amorphous In-Ga-Zn oxide (In:Ga:Zn = 3:2:1), O atom (bonded to 2 In and 2 Ga; to 1 In and 2 Ga without the defect; 2.71 Å from the defect) at interstitial H (charge -1; as H on metal; nearest metals In at 1.8 Å, In at 1.9 Å, Ga at 2.9 Å, Ga at 3.0 Å and Ga at 3.1 Å) by DFT-r2SCAN (remark: such values missed their lab check; a learned potential made the glass; usually not the lowest form at this charge; includes a lasting rearrangement of the glass) => ¹⁷O NMR quadrupolar coupling parameter C_Q 2.22 MHz, asymmetry parameter of the nuclear quadrupole interaction 0.27
amorphous indium gallium zinc oxide with an atomic ratio of In:Ga:Zn = 1:4:1, O atom (bonded to 1 In and 2 Ga; to 2 In and 2 Ga without the defect; 3.10 Å from the defect) at an O vacancy (charge 0; the missing O was bonded to 3 Ga; nearest metals Ga at 1.2 Å, Ga at 1.7 Å, Ga at 3.0 Å, Zn at 3.1 Å and Ga at 3.5 Å) by DFT-r2SCAN (remark: such values missed their lab check; a learned potential made the glass) => ¹⁷O NMR quadrupolar coupling parameter C_Q -2.98 MHz, asymmetry parameter of the nuclear quadrupole interaction 0.80